DFT results

When the gas-phase ion-pair formation e⁻ + HfCl3(NMe2) → HfCl3⁺ + NMe2⁻ + e⁻ is calculated with B2GP-PLYP-D3(BJ)//ωB97X-D3(BJ) (remark: not checked against measurements), the thermodynamic energy threshold E_thr at 0 K is 11.62 eV.

We ran r²SCAN+rVV10//rev-vdW-DF2 on the reaction RuO4(g) + 8 N2H4(g) → Ru(s) + 12 H2(g) + 8 N2(g) + 4 H2O(g) (remark: this method missed its lab check, putting depositions too far uphill) and found that its E_elec(products) − E_elec(reactants) is -7.67 eV, its free energy change of the reaction at 200 °C, 1 bar of each gas is -20.05 eV, its free energy change of the reaction at 300 °C, 1 bar of each gas is -21.98 eV and its free energy change of the reaction at 400 °C, 1 bar of each gas is -23.95 eV.

We ran RPBE//rev-vdW-DF2 on the H-elimination step cyclo[CH2CH2CH2CH2CH2CH2]* → cyclo[CH2CH2CH2CH2CH2CH]* + H* on an Cu(111) slab (remark: the reactant is unbound in this method, so this means little) and found that its forward barrier E_a,fwd, referenced to the adsorbed reactant is 1.75 eV.

We ran DD-RSH-CAM on the point defect Cd_Zr in monoclinic zirconia in P21/c (remark: this charge state isn't settled) and found that its nearest-neighbour distance d_NN of Cd (neighbour: O), charge +2 is 2.15 angstrom, its Δr(Cd) from the lattice site, q = +2 is 0.31 angstrom, its nearest-neighbour distance d_NN of Cd (neighbour: O), charge +1 is 2.22 angstrom, its Δr(Cd) from the lattice site, q = +1 is 0.32 angstrom, its nearest-neighbour distance d_NN of Cd (neighbour: O), charge 0 is 2.17 angstrom and its Δr(Cd) from the lattice site, q = 0 is 0.21 angstrom.

We ran ωB97M-V/SMD//B3LYP-D4 on the aqueous cleavage of the Ge-Ge bond of Ge(GeH3)(OH)2-GeH3 (a cluster model of germanium) by HF with H3O⁺ (microsolvated by 3 additional H2O, c(preassociated etchant) = 1 mol/L, associative path) (remark: this method missed its lab check; in ωB97M-V/SMD it lies below a neighboring minimum, so is no barrier from that side) and found that its free energy at 25 °C of the third activated complex (2 hydrogen transfers) with the separated reactants taken as zero is 128.9 kJ/mol.

We ran LAK on r²SCAN geometries on an O atom (bonded to 4 Ga; to 3 Ga without the defect; 3.98 Å from the defect) at an O vacancy (charge +2; the missing O was bonded to 3 Ga; nearest metals Ga at 2.0 Å, Ga at 2.1 Å, Ga at 2.7 Å, Ga at 3.0 Å and Ga at 3.0 Å) in amorphous-phase Ga2O3 (remark: such values missed their lab check; a learned potential made the glass) and found that its ¹⁷O NMR quadrupolar coupling parameter C_Q is 3.10 MHz.

We ran transition-state theory on r²SCAN+rVV10 on the reaction C4H11O3Si* + H* → C4H10 + H2O3Si* at a full inhibitor layer of butyltrihydroxysilane (bound by Si(nBu)(OH)3 + NH2* → SiC4H11O3* + NH3; 3.4 per nm²) on amorphous Si3N4 with 4.3 NH2 and 4.3 NH per nm² (1.16 nm² cell) (remark: this method missed its lab check on layers' densities and losses; its edge-sharing tetrahedra may be unusually reactive; one patch of a glass that a learned potential made; the slab has a lower form) and found that its log₁₀ of the net reaction rate per surface site (s⁻¹) at 150 °C, side reactions ignored is -22.6, its log₁₀ of the net reaction rate per surface site (s⁻¹) at 250 °C, side reactions ignored is -15.9, its log₁₀ of the net reaction rate per surface site (s⁻¹) at 350 °C, side reactions ignored is -11.4 and its log₁₀ of the net reaction rate per surface site (s⁻¹) at 450 °C, side reactions ignored is -8.1.

When an O atom (bonded to 4 In; 3.65 Å from the defect) at an O vacancy (charge +2; the missing O was bonded to 3 In; nearest metals In at 2.0 Å, In at 2.3 Å, In at 2.7 Å, In at 3.2 Å and In at 3.3 Å) in amorphous In-Zn oxide (In:Zn = 5:1) is calculated with LAK on r²SCAN geometries (remark: such values missed their lab check; a learned potential made the glass), the ¹⁷O NMR quadrupolar coupling parameter C_Q is 2.18 MHz.